crystal & symmetry & case & theory & remark & result \\
\hline
AlB2-type niobium diboride & P6/mmm, hexagonal & - & WC & - & DOS within ~0.2 eV of EF 0.343 states/eV per atom; ⟨vF⟩ 8.178 10⁵ m/s \\
WMo3N4 & C2/m & -3% uniaxial strain along [010] & r²SCAN & - & DOS within ~0.2 eV of EF 0.443 states/eV per atom; E_strained − E_unstrained 15.95 meV/atom; longitudinal stress in uniaxial tension (+) or compression (−) -16.61 GPa \\
niobium phosphide & P63/mmc, hexagonal & started as NiAs type & PW91 & - & DOS within ~0.2 eV of EF 0.440 states/eV per atom \\
HfVPtSe6 & P3m1, trigonal & +2% biaxial strain in the (11-20) plane, other dimensions held & PBE+D3(BJ) & - & DOS within ~0.2 eV of EF 0.328 states/eV per atom; spin polarization near the Fermi level 67.86 %; maximum site-projected spin moment 1.382 Bohr magnetons; E_strained − E_unstrained 4.641 meV/atom; half-trace of the in-plane stress tensor (compression negative) 1.859 GPa \\
PtAu4 & Im-3m, cubic & on the lattice of PtHg4 & r²SCAN & doubtful & DOS within ~0.2 eV of EF 0.459 states/eV per atom \\
Ni3In2Sb2 & C2/m, monoclinic & +3% biaxial strain in the (001) plane & PBEsol & - & DOS within ~0.2 eV of EF 0.375 states/eV per atom; E_strained − E_unstrained 13.78 meV/atom; half-trace of the in-plane stress tensor (compression negative) 4.260 GPa \\
CdI2-type platinum diselenide & - & - & LDA & - & DOS within ~0.2 eV of EF 0.247 states/eV per atom; ⟨vF⟩ 4.755 10⁵ m/s \\
Co2SSb2O & Pm & +1.5% biaxial strain in the (010) plane, other dimensions held & PBEsol & doubtful & DOS within ~0.2 eV of EF 0.264 states/eV per atom \\
MnFe2CoGe2 & P3m1, trigonal & - & LAK & - & DOS within ~0.2 eV of EF 0.548 states/eV per atom; spin polarization near the Fermi level -17.92 %; maximum site-projected spin moment 3.122 Bohr magnetons \\
AuGaBi2 & P4/mmm, tetragonal & - & PBE & doubtful & DOS within ~0.2 eV of EF 0.452 states/eV per atom; ⟨vF⟩ 9.748 10⁵ m/s \\
Si2CGe & Cm, monoclinic & - & PBE & - & DOS within ~0.2 eV of EF 0.127 states/eV per atom \\
Ni2InSn & Fm-3m & +2% biaxial strain in the (001) plane & SCAN & - & DOS within ~0.2 eV of EF 0.326 states/eV per atom; ⟨vF⟩ 7.981 10⁵ m/s \\
LiInBiCl & P-6m2, hexagonal & - & RPBE & doubtful & DOS within ~0.2 eV of EF 0.892 states/eV per atom \\
Sb2MnFeO6 & R3, rhombohedral & - & revPBE & not the ground state & DOS within ~0.2 eV of EF 0.416 states/eV per atom; spin polarization near the Fermi level -37.16 %; maximum site-projected spin moment 3.656 Bohr magnetons \\
simple cubic bismuth & Pm-3m, cubic & - & WC & - & DOS within ~0.2 eV of EF 0.593 states/eV per atom; ⟨vF⟩ 15.81 10⁵ m/s \\
InGa2PBi2 & I-4m2, tetragonal & +3% biaxial strain in the (001) plane, other dimensions held & r2SCAN+rVV10 & - & DOS within ~0.2 eV of EF 0.097 states/eV per atom \\
Ti2Ta2NbRu5 & P4/mmm, tetragonal & - & r²SCAN & - & DOS within ~0.2 eV of EF 0.559 states/eV per atom \\
PdGe & P213 & - & PBE & - & DOS within ~0.2 eV of EF 0.308 states/eV per atom \\
Ti2NbN3 & P-3m1 & -1.5% uniaxial strain along [0001] & PBE & - & DOS within ~0.2 eV of EF 0.448 states/eV per atom; E_strained − E_unstrained 2.450 meV/atom; longitudinal stress in uniaxial tension (+) or compression (−) -5.009 GPa \\
MoSi2-type Ti2Pd & I4/mmm & - & LDA & - & DOS within ~0.2 eV of EF 0.669 states/eV per atom; ⟨vF⟩ 4.000 10⁵ m/s \\
CoPt2Si6 & Immm, orthorhombic & on the lattice of CoNi2Si6 & PBE & - & DOS within ~0.2 eV of EF 0.140 states/eV per atom \\
Mn5FeSn2 & Amm2 & at 15 GPa & AM05 & doubtful & DOS within ~0.2 eV of EF 0.853 states/eV per atom; spin polarization near the Fermi level 39.43 % \\
hexagonal molybdenum phosphide & - & at 2.5 GPa & PBEsol & - & DOS within ~0.2 eV of EF 0.383 states/eV per atom; ⟨vF⟩ 6.308 10⁵ m/s \\
SrIn2Ag & P4/mmm, tetragonal & -1.5% uniaxial strain along [100] & PBE & - & DOS within ~0.2 eV of EF 0.351 states/eV per atom; ⟨vF⟩ 7.155 10⁵ m/s; longitudinal stress in uniaxial tension (+) or compression (−) -0.717 GPa \\
TeMoO6 & P4/mmm, tetragonal & - & LAK & doubtful & DOS within ~0.2 eV of EF 0.025 states/eV per atom \\
Nb2BAs & P63/mmc & on the lattice of Nb2CAs & PBE & - & DOS within ~0.2 eV of EF 0.302 states/eV per atom \\
Ag3CuNi2Sn2 & P-4m2, tetragonal & +0.8% uniaxial strain along [100] & PBE & - & DOS within ~0.2 eV of EF 0.450 states/eV per atom; E_strained − E_unstrained 0.180 meV/atom; longitudinal stress in uniaxial tension (+) or compression (−) 0.403 GPa \\
VSnPtSe6 & P3m1, trigonal & +0.5% uniaxial strain along [11-20] & LDA & - & DOS within ~0.2 eV of EF 0.382 states/eV per atom; spin polarization near the Fermi level 71.91 %; maximum site-projected spin moment 1.548 Bohr magnetons \\
CoRhAsBi & P3m1, trigonal & - & PBE & - & DOS within ~0.2 eV of EF 0.720 states/eV per atom; ⟨vF⟩ 4.418 10⁵ m/s \\
AuInO2 & P4mm, tetragonal & on the lattice of AuGaO2 & LDA & - & DOS within ~0.2 eV of EF 0.676 states/eV per atom; ⟨vF⟩ 2.137 10⁵ m/s \\
potassium & Im-3m, cubic & - & SCAN & - & DOS within ~0.2 eV of EF 0.705 states/eV per atom; ⟨vF⟩ 8.850 10⁵ m/s \\
PtCuAl2 & P4mm & - & r²SCAN & - & DOS within ~0.2 eV of EF 0.307 states/eV per atom; ⟨vF⟩ 8.440 10⁵ m/s \\